Simulation summary

Compound	System	Method	N 2p contribution to the orbital from which the electron is removed in vertical ionisation [%]	H 1s contribution to the orbital from which the electron is removed in vertical ionisation [%]	Hf 5d contribution to the orbital from which the electron is removed in vertical ionisation [%]	√⟨r²⟩ of the orbital emptied upon vertical ionization [Å]
gaseous Hf(SiH3)(NMe2)3	name: tris(dimethylamido)(silyl)hafnium	ωB97M-V//ωB97X-D3(BJ)	66	18	8	1.7